| crystal | symmetry | system | method | result |
|---|---|---|---|---|
| Mo3 S4 Se4 W1 | P-6m2 | neutral antisite selenium on the molybdenum sublattice (Se(Mo)) (next to 6 S), vs. pure elements, 36 atoms/cell | rev-vdW-DF2 | ΔE_f 5.59 eV |
| Ba2 Ga7 Mg1 | P-4m2 | tin substitutional on magnesium (Sn(Mg)), substitution level 1/4 | SevenNet-l3i5 (machine-learned potential) | substitutional energy -0.13 eV |